First-principles data

K₃NpSb₂Te₆ (C2/m, No. 12) | r2SCAN+rVV10 | number of electrons in occupied 3p states per K atom: 6.0 | occupied K 3p band center relative to the valence band maximum: -14.16 eV | number of electrons in occupied 6d states per Np atom: 2.0 | number of electrons in occupied 5f states per Np atom: 4.2 | occupied Np 5f band center relative to the valence band maximum: -0.33 eV | number of electrons in occupied 5s states per Sb atom: 2.0
Pd₃In₂Sb (Cmcm, No. 63) | r²SCAN | number of electrons in occupied 5s states per Sb atom: 1.6 | mean energy of the filled antimony 5s states measured from the Fermi level: -9.61 eV | number of electrons in occupied 5p states per Sb atom: 3.2 | mean energy of the filled antimony 5p states measured from the Fermi level: -3.47 eV
BaZnBiF (P4/nmm) | r2SCAN+rVV10 | number of electrons in occupied 5p states per Ba atom: 6.0 | mean energy of the filled barium 5p states measured from the Fermi level: -13.80 eV | number of electrons in occupied 3d states per Zn atom: 10 | mean energy of the filled zinc 3d states measured from the Fermi level: -7.52 eV | number of electrons in occupied 6s states per Bi atom: 1.9 | mean energy of the filled bismuth 6s states measured from the Fermi level: -10.98 eV
C₈H₄Cl₂S₈ (C2/m, No. 12) | r2SCAN+rVV10 | number of electrons in occupied 2p states per C atom: 3.0 | number of electrons in occupied 1s states per H atom: 0.6 | mean energy of the filled hydrogen 1s states measured from the Fermi level: -6.67 eV | number of electrons in occupied 3p states per S atom: 3.8 | number of electrons in occupied 3p states per Cl atom: 5.6 | mean energy of the filled chlorine 3p states measured from the Fermi level: -1.48 eV
Ga₂V₃O₈ (C2/c, No. 15) | r2SCAN+U | number of electrons in occupied 2p states per O atom: 5.0 | occupied O 2p band center relative to the valence band maximum: -4.50 eV
NaTlMnCl₅ (C2/c, No. 15) | r2SCAN+U+rVV10 | number of electrons in occupied 6s states per Tl atom: 1.9 | occupied Tl 6s band center relative to the valence band maximum: -2.80 eV | number of electrons in occupied 6p states per Tl atom: 0.7 | number of electrons in occupied 3d states per Mn atom: 5.1 | occupied Mn 3d band center relative to the valence band maximum: -3.68 eV | number of electrons in occupied 3p states per Cl atom: 5.5
LaPdTl (P6̄2m, No. 189) | r²SCAN | number of electrons in occupied 6s states per Tl atom: 1.3 | mean energy of the filled thallium 6s states measured from the Fermi level: -6.73 eV | number of electrons in occupied 6p states per Tl atom: 1.9 | mean energy of the filled thallium 6p states measured from the Fermi level: -1.93 eV
pure-silica ZSM-23 (silicon(IV) oxide) (Pmmn, No. 59) | r²SCAN | number of electrons in occupied 3p states per Si atom: 0.9 | occupied Si 3p band center relative to the valence band maximum: -4.78 eV | number of electrons in occupied 2p states per O atom: 5.2 | occupied O 2p band center relative to the valence band maximum: -2.89 eV
BaMnSnSe₄ (Fdd2, No. 43) | r2SCAN+rVV10 | number of electrons in occupied 5p states per Ba atom: 6.0 | occupied Ba 5p band center relative to the valence band maximum: -12.36 eV | number of electrons in occupied 3d states per Mn atom: 5.3 | occupied Mn 3d band center relative to the valence band maximum: -2.43 eV | number of electrons in occupied 5s states per Sn atom: 1.3 | occupied Sn 5s band center relative to the valence band maximum: -7.89 eV
Ba₂PdAgSb₂ (P6̄m2, No. 187) | r2SCAN+rVV10 | number of electrons in occupied 5p states per Ba atom: 6.0 | mean energy of the filled barium 5p states measured from the Fermi level: -13.33 eV | number of electrons in occupied 4d states per Pd atom: 9.5 | mean energy of the filled palladium 4d states measured from the Fermi level: -2.33 eV | number of electrons in occupied 4d states per Ag atom: 9.8 | mean energy of the filled silver 4d states measured from the Fermi level: -4.77 eV
Pd₇ZnP₂ (I4/mmm, No. 139) | r²SCAN | number of electrons in occupied 4d states per Pd atom: 9.2 | mean energy of the filled palladium 4d states measured from the Fermi level: -3.35 eV | number of electrons in occupied 3d states per Zn atom: 10 | mean energy of the filled zinc 3d states measured from the Fermi level: -6.97 eV | number of electrons in occupied 3p states per P atom: 3.5 | mean energy of the filled phosphorus 3p states measured from the Fermi level: -5.47 eV
RbAuScTe₃ (P2₁/m, No. 11) | r2SCAN+rVV10 | number of electrons in occupied 4p states per Rb atom: 6.0 | mean energy of the filled rubidium 4p states measured from the Fermi level: -11.23 eV | number of electrons in occupied 5d states per Au atom: 9.7 | mean energy of the filled gold 5d states measured from the Fermi level: -4.03 eV | number of electrons in occupied 3d states per Sc atom: 1.7 | mean energy of the filled scandium 3d states measured from the Fermi level: -1.87 eV
V₆InSi (Pm3̄, No. 200) | r²SCAN | number of electrons in occupied 3d states per V atom: 4.0 | mean energy of the filled vanadium 3d states measured from the Fermi level: -1.46 eV | number of electrons in occupied 5s states per In atom: 1.2 | mean energy of the filled indium 5s states measured from the Fermi level: -6.84 eV | number of electrons in occupied 5p states per In atom: 2.8 | mean energy of the filled indium 5p states measured from the Fermi level: -2.78 eV
Ce2Rh3Sn5 (Cmc21) | r²SCAN | number of electrons in occupied 5s states per Sn atom: 1.3 | mean energy of the filled tin 5s states measured from the Fermi level: -7.54 eV | number of electrons in occupied 5p states per Sn atom: 2.5 | mean energy of the filled tin 5p states measured from the Fermi level: -2.95 eV
Ti3TcZn2 (P4/mmm) | r²SCAN | number of electrons in occupied 3d states per Ti atom: 3.0 | mean energy of the filled titanium 3d states measured from the Fermi level: -1.67 eV | number of electrons in occupied 4d states per Tc atom: 6.3 | mean energy of the filled technetium 4d states measured from the Fermi level: -2.31 eV | number of electrons in occupied 3d states per Zn atom: 9.9 | mean energy of the filled zinc 3d states measured from the Fermi level: -7.25 eV
C14H16CuN8O10 (P-1) | r2SCAN+rVV10 | number of electrons in occupied 3d states per Cu atom: 9.3 | occupied Cu 3d band center relative to the valence band maximum: -2.08 eV | number of electrons in occupied 2p states per C atom: 2.4 | occupied C 2p band center relative to the valence band maximum: -5.89 eV | number of electrons in occupied 2p states per O atom: 4.7 | occupied O 2p band center relative to the valence band maximum: -4.47 eV
NdRu₂B₂ (Fddd, No. 70) | r²SCAN | number of electrons in occupied 5d states per Nd atom: 1.9 | mean energy of the filled neodymium 5d states measured from the Fermi level: -2.56 eV | number of electrons in occupied 4d states per Ru atom: 7.2 | mean energy of the filled ruthenium 4d states measured from the Fermi level: -2.59 eV | number of electrons in occupied 2p states per B atom: 2.3 | mean energy of the filled boron 2p states measured from the Fermi level: -3.17 eV
BaMo₂(P₂O₇)₂ (C2/c, No. 15) | r2SCAN+U | number of electrons in occupied 2p states per O atom: 5.0 | occupied O 2p band center relative to the valence band maximum: -4.42 eV
CuMgAs2O7 (P21/c) | r2SCAN+U | number of electrons in occupied 3d states per Cu atom: 9.2 | occupied Cu 3d band center relative to the valence band maximum: -2.90 eV | number of electrons in occupied 4s states per As atom: 0.5 | occupied As 4s band center relative to the valence band maximum: -8.86 eV | number of electrons in occupied 4p states per As atom: 1.2 | occupied As 4p band center relative to the valence band maximum: -4.91 eV
C₄H₇InO₅ (Cmcm, No. 63) | r2SCAN+rVV10 | number of electrons in occupied 5s states per In atom: 0.5 | occupied In 5s band center relative to the valence band maximum: -6.12 eV | number of electrons in occupied 5p states per In atom: 0.8 | occupied In 5p band center relative to the valence band maximum: -4.74 eV | number of electrons in occupied 1s states per H atom: 0.6 | occupied H 1s band center relative to the valence band maximum: -3.97 eV
MnPd3Al (Cmcm) | r²SCAN | number of electrons in occupied 3d states per Mn atom: 5.4 | mean energy of the filled manganese 3d states measured from the Fermi level: -3.28 eV | number of electrons in occupied 4d states per Pd atom: 9.4 | mean energy of the filled palladium 4d states measured from the Fermi level: -3.33 eV | number of electrons in occupied 3p states per Al atom: 2.3 | mean energy of the filled aluminum 3p states measured from the Fermi level: -3.84 eV
Y3Ni2Sn4 (C2/m) | r²SCAN | number of electrons in occupied 4d states per Y atom: 2.1 | mean energy of the filled yttrium 4d states measured from the Fermi level: -2.28 eV | number of electrons in occupied 3d states per Ni atom: 8.9 | mean energy of the filled nickel 3d states measured from the Fermi level: -1.80 eV | number of electrons in occupied 5s states per Sn atom: 1.4 | mean energy of the filled tin 5s states measured from the Fermi level: -7.77 eV
NbFe2Ni (P4/mmm) | r²SCAN | number of electrons in occupied 4d states per Nb atom: 4.4 | mean energy of the filled niobium 4d states measured from the Fermi level: -3.18 eV | number of electrons in occupied 3d states per Fe atom: 6.8 | mean energy of the filled iron 3d states measured from the Fermi level: -2.43 eV | number of electrons in occupied 3d states per Ni atom: 8.8 | mean energy of the filled nickel 3d states measured from the Fermi level: -2.33 eV
La3Ru3Al (Cmcm) | r²SCAN | number of electrons in occupied 3p states per Al atom: 1.9 | mean energy of the filled aluminum 3p states measured from the Fermi level: -2.56 eV